At the PBEsol level, TlAlNP [Pmc21] shows a formation energy from the elements of -0.21 eV per atom.
According to rSCAN, TaNb3Ni4Ga4 intermetallic [No. 215] (remark: doubtful: it includes the strain energy of another functional's geometry) has a formation energy from the elements of -0.42 eV per atom.
At the r2SCAN+rVV10 level, Ni5PtB6 (nickel platinum boride) [No. 8] shows a formation energy from the elements of -0.11 eV per atom.
At the PET-OMat-S (machine-learned potential) level, IrPdCuAl [F-43m] shows a formation energy from the elements of -0.51 eV per atom.
At the HSE06 level, AgAlSe2 [P42/m] shows a formation energy from the elements of -0.73 eV per atom.
According to SG4, Y2S (yttrium sulfide) [No. 129] has a formation energy from the elements of -1.38 eV per atom.
At the rVV10 level, bismuth selenobromide (BiSeBr) [No. 186] shows a formation energy from the elements of -0.69 eV per atom.
At the WC level, Sr3Ga2O6 (strontium gallium oxide) [No. 139] (remark: doubtful: it includes the strain energy of another functional's geometry) shows a formation energy from the elements of -2.60 eV per atom.